Simulation summary

TaP (tantalum monophosphide) (#109) / PBEsol / elastic stiffness coefficient c44 120.1 GPa / Poisson's ratio from the Hill-averaged bulk and shear moduli 0.262 / polycrystalline P-wave velocity 5.821 km/s / isotropic aggregate VS 3.304 km/s / Debye characteristic temperature from elastic data 438.9 K
LuPdGe (#186) / PET-MAD-S 1.6 (machine-learned potential) / elastic stiffness coefficient c44 50.30 GPa / Poisson's ratio from the Hill-averaged bulk and shear moduli 0.316 / polycrystalline P-wave velocity 3.963 km/s / isotropic aggregate VS 2.056 km/s / Debye characteristic temperature from elastic data 258.7 K